First-principles data

When the reaction Hf(MeCp)2Me(OMe) → C14H19HfO* + H* (by C-H scission; Hf(MeCp)2Me(OMe) = methoxo(methyl)bis(methylcyclopentadienyl)hafnium) at a full inhibitor layer of bis(dimethylamino)dimethylsilane (bound by SiMe2(NMe2)2 → SiC6H17N2* + ½ H2; 1.9 per nm²), less one molecule per cell, on clean ruthenium (0001) surface (A = 1.57 nm², P = 10 Pa) is calculated with transition-state theory on rev-vdW-DF2//r2SCAN+rVV10 (remark: not checked against measurements; with estimated vibrations), the Arrhenius activation energy of the reaction from the adsorbed state (250 °C) is 0.54 eV, the log10 of the rate constant of the reaction from the adsorbed state in s⁻¹ (250 °C) is 7.9, the log10 of the reverse rate constant in s⁻¹ (250 °C) is 6.0 and the log10 of the reaction probability per collision (250 °C) is -1.1.
We ran rev-vdW-DF2 on SiCl$_{2}$F adsorbate on CoSi$_{2}$(111), Si-terminated (remark: this method missed its lab check) and found that its formation energy (against HF(g), SiH4(g), HCl(g) and H2(g)) is -3.88 eV.
When a C dangling bond on a top-layer C_Si antisite back-bonded to three C atoms near the polar-face SiO$_{2}$/4H-SiC interface (model 4) (0.9 Å into the 4H-SiC from interface 1, the Si face, (0001), of 4H-SiC against SiO2, total charge 0, reaction: C-H → bare C + H in a nearby bond) is calculated with HISS (remark: one path at one site in one model; the same calculation in HSE06 missed its lab check), the forward barrier is 4.95 eV.
When the metathesis reaction MoF$_{6}$ + BCl$_{3}$ → MoClF$_{5}$ + BCl$_{2}$F in the gas phase is calculated with PW6B95-D3(BJ)//ωB97X-D3(BJ) (remark: not checked against measurements), the transition-state enthalpy at 298 K (relative to the separated reactants, singlet path, step 1 of 2) is 63.1 kJ/mol.
We ran optB86b-vdW on r2SCAN geometries on vacancy-assisted Ag migration in Ir (iridium) [Fm$\bar{3}$m, cubic] (substituting for Ir, as a complex with a vacant Ir site) (remark: not checked against measurements) and found that its migration barrier (in all three dimensions) is 2.49 eV, its top of the highest hop in which the guest moves (above the lowest guest-vacancy pair) is 1.07 eV and its solute-vacancy binding energy (positive if they attract) is 0.17 eV.
When P in place of one Ta atom 0.6 Å below the N-terminated ε-TaN(10-11) surface (P relaxes off the site) is calculated with r2SCAN+rVV10 on rescaled rev-vdW-DF2 geometries (remark: the same calculation in rev-vdW-DF2 missed its lab check on pure metals; reference state: metastable, as a structure with a displaced host atom lies lower), the segregation energy (from the like site 3.7 Å deep, negative if this site is favored) is -4.75 eV.
When gaseous SiF3O (name: trifluorosiloxy radical) is calculated with binary-encounter-Bethe (BEB) theory on Hartree-Fock orbitals with an ωB97M-V threshold (remark: not checked against measurements), the electron-impact ionization rate coefficient (Maxwellian electrons, kT = 2 eV) is 6.9e-18 m³/s, the electron-impact ionization rate coefficient (Maxwellian electrons, kT = 3 eV) is 1.4e-16 m³/s, the electron-impact ionization rate coefficient (Maxwellian electrons, kT = 5 eV) is 2e-15 m³/s and the electron-impact ionization rate coefficient (Maxwellian electrons, kT = 10 eV) is 1.9e-14 m³/s.
We ran HSE06 ΔSCF on r2SCAN+rVV10 geometries on a C atom (bonded to 3 C and Ru; one of 2 alike) of intact adsorbed Ru(EtCp)2 on clean monoclinic HfO$_{2}$($\bar{1}$11) surface (coverage = 0.76/nm2) (remark: its lab check passed, but had no case like this) and found that its core-level C 1s binding energy (from the vacuum level of the adsorbate-free surface, calibrated to one measured line) is 290.24 eV.
We ran HSE06 hybrid DFT on a Mg-on-Ga substitution (MgGa) in β-gallium oxide [C2/m, monoclinic] (charge +1, spin 1, on the Ga site with 6 O at a mean 2.00 Å, about C1 symmetry, nucleus: Ga with 4 O at 1.82 to 1.90 Å, 4.3 Å from the atom with the most spin, mean of 2 alike) (remark: the sign means little, as η is near 1) and found that its quadrupole coupling eQVzz/h of ⁶⁹Ga is 26.6 MHz and its field-gradient asymmetry η is 0.90.
When one adsorbed O atom on an Cu(111) substrate is calculated with r2SCAN+rVV10, the distance to the nearest Cu atom (at its lowest site) is 1.87 Å, the height above the clean surface's outermost atom (at its lowest site) is 1.16 Å, the Bader charge (at its lowest site) is -1.00 e, the magnitude of its Hirshfeld spin moment (at its lowest site) is 0.00 μB and the energy in the hcp hollow less that in the fcc hollow is 0.120 eV.
We ran PBE0-D3(BJ)//ωB97X-D3(BJ) on the electron-induced loss of a singly charged chlorine cation from gas-phase ReO$_{3}$Cl leaving neutral ReO$_{3}$ and 2 free electrons (remark: not checked against measurements) and found that its thermochemical threshold energy at 0 K is 17.20 eV.
We ran r2SCAN meta-GGA on an O atom (bonded to 3 Ga; 3.31 Å from the defect) at an O vacancy holding two H (charge 0; as two H on metals; the missing O was bonded to 1 Ga and 2 Zn; nearest metals Zn at 1.7 Å, Ga at 2.2 Å, Zn at 2.6 Å, Zn at 3.3 Å and Ga at 3.7 Å) in InGaZnO$_{4}$ in a low-density amorphous state at 5.53 g/cm³ (remark: not checked against measurements; a learned potential made the glass; includes a lasting rearrangement of the glass; with the core hole its sign may differ) and found that its initial-state O 1s binding-energy shift (relative to its element's mean in the defect-free film) is -0.23 eV and its initial-state O 1s binding-energy shift (relative to the same atom without the defect) is -0.07 eV.
When the surface reaction SiH$_{3}$_ads → SiH$_{2}$_ads + H_ads on single-crystal W(110) is calculated with optB88-vdW//rev-vdW-DF2 (remark: the same calculation in rev-vdW-DF2 missed its lab check), the activation barrier from the adsorbed reactant is 0.05 eV.
We ran r2SCAN+rVV10 on the reaction OH* + MeSO3H → O3SMe* + H2O (MeSO3H = methanesulfonic acid) on methyl-terminated amorphous SiO$_{2}$ with residual OH (2.8 Si-CH$_{3}$ and 1.4 OH per nm²), a model of SiOCH (1.45 nm² of surface per supercell) (remark: one patch of a glass that a learned potential made; the saddle covers only part of the step; the slab may have a lower form) and found that its H-O distance at the transition state (a bond that the reaction forms) is 0.97 Å, its Si-O distance at the transition state (a bond that the reaction forms) is 1.69 Å, its O-H distance at the transition state (a bond that the reaction breaks) is 1.83 Å, its Si-O distance at the transition state (a bond that the reaction breaks) is 2.32 Å, its lower bound on the transition state's imaginary frequency is 135 cm-1 and its zero-point correction to the transition-state energy (relative to the separated reactants) is 0.06 eV.
When the gas-phase ion-pair formation e⁻ + Mg(vinyl)Cl → MgCl⁻ + C2H3⁺ + e⁻ is calculated with PBE0-D3(BJ)//ωB97X-D3(BJ) (remark: not checked against measurements), the thermochemical threshold energy at 0 K is 10.06 eV.
When the aqueous cleavage of the Si-Si bond of Si(SiH3)(PH2)(OH)-SiH3 (a cluster model of silicon with phosphorus) by F⁻ (associative pathway, 3 additional explicit waters, etchant concentration 1 mol/L) is calculated with DLPNO-CCSD(T)/CBS//B3LYP-D4 plus ωB97M-V/SMD solvation (remark: this method missed its lab check), the Gibbs energy of the product complex relative to the separated reactants (25 °C) is -59.4 kJ/mol.